Q: What does MEAM (force field) give for the (100) surface of Pd2Ni5 (C2/m) (8.0 Å film)?
A: The E_surf is 1.95 J m-2.

Task: estimate the PET-MAD-S 1.6 (machine-learned potential) result for the trigonal Si3CGe2(11-20) surface (P3m1) (5.4 Å slab).
Answer: E_surf 0.89 J m-2